Computed values

interstitial H near the Al2O3/GaN(0001) interface, 5.1 Å into the GaN from interface 2, the N face, (000-1), of GaN against Al2O3, bonded to 1 N at charge +1, bonded to 3 Ga at charge -1 by HSE06 hybrid DFT (remark: one site in one model; one charge is only metastable; this method missed its lab check) => (+1/0) charge transition level above the VBM of GaN 3.95 eV, depth of the (+1/0) level below the GaN conduction band minimum -0.74 eV, (+1/0) charge transition level above the a-Al2O3 VBM 5.44 eV, E_CBM(a-Al2O3) − ε(+1/0) 0.00 eV
cubic Laves phase ScIr2, r2SCAN structure by HSE06 + Boltzmann transport with a constant relaxation time (remark: the same calculation in r2SCAN missed its lab check on Hall coefficients for a constant mean free path; the lattice has imaginary phonons at 295 K in one or more functionals; the mean Hall coefficient's sign depends on the scattering that is assumed) => low-field ordinary Hall constant at 295 K (positive if hole-like) -5.98 ×10⁻¹⁰ m³/C
single Zn adatom on the Ru(0001) surface, unreacted with the surface by RPBE (remark: the same calculation in r2SCAN+rVV10 missed its lab check) => energy released on adsorbing a free atom from vacuum (positive if exothermic) 1.23 eV
Si2N2O in non-crystalline form, one H2 molecule, at one cell's bottleneck, in a ring of 5 Si, 4 N and 1 O atoms, centred 1.87 Å from the nearest atom of the undisturbed glass, closest contact H to N 1.93 Å by r²SCAN+rVV10 (remark: not checked against measurements; a learned potential made the glass) => percolation barrier for permeation through the glass, measured from the free gas 1.67 eV, diffusion activation energy ED (maximum along the most favourable pathway through the glass, measured from the most stable site) 1.79 eV, ΔZPE (permeation barrier) 0.19 eV
amorphous HfO2 surface bearing 6.7 OH groups per nm², reaction [C4H9O3P]H* + MoO2Cl2 → [C4H9O3P]MoOCl2(OH)* at a full inhibitor layer of butylphosphonic acid (bound by BuPO3H2 + OH* → PC4H10O3* + H2O; 3.3 per nm²), less one molecule per cell,, 1.19 nm² cell by HSE06-D3(BJ)//r²SCAN+rVV10 (remark: not checked against measurements; one patch of a glass that a learned potential made) => transition-state energy referenced to the reactants at infinite separation 0.29 eV, activation barrier from the adsorbed state 1.55 eV, E(adsorbed products) − E(separated reactants) -0.97 eV
α-quartz SiO2, Ga on the Si site, net spin 1 μB at charge 0 and 0 μB at charge -1 by HSE06 hybrid DFT (remark: such energies were too low in their lab check) => vertical transition energy for radiative electron capture, initial charge state 0 4.81 eV, vertical absorption energy for exciting an electron from the defect at charge -1 to the conduction band 7.31 eV, Eem for hole capture at q = -1 (vertical, if radiative) 0.52 eV, E_abs for hole photoemission to the valence band from q = 0 (vertical) 3.01 eV
the reaction AlH2(EtCp)* → AlH2* + (EtCp)* on Al/Ir-terminated IrAl(110) by r²SCAN+rVV10//rev-vdW-DF2 (remark: the same calculation in rev-vdW-DF2 missed its lab check; a bond is so stretched that an adsorbate may be little more than its pieces; a pose with a barely broken bond is lower; the path may rise further; only an estimate, as no saddle converged) => energy barrier for the surface reaction from the adsorbed initial state 0.03 eV
clean Si(001)-2×1, reaction Si3H8(g) → Si2H5* + SiH3* (dissociative adsorption; the two halves go to facing atoms of two dimer rows) at whichever two nearby dimer atoms give the lowest path (bare Si and bare Si), 2.36 nm² cell by r²SCAN+rVV10 (remark: a state with two lone dangling bonds may have a lower, spin-polarized form) => final-state Si–Si bond length for the shorter of the two newly formed bonds 2.35 Å, bond length r(Si–Si) in the reaction product (longer of two bonds created) 2.35 Å